DFT results

PtRh2Y [C2/m], Ag substituting for Pt (Ag_Pt) (site 1 of 2), 1 in 9
functional: HSE06
density of states N(E) averaged over approximately E_F ± 0.4 eV: 0.457 states/eV per atom

Pd5YTe [P4/mmm], neutral Y vacancy defect (Vac_Y), 28-atom cell
functional: PBEsol
density of states N(E) averaged over approximately E_F ± 0.4 eV: 0.366 states/eV per atom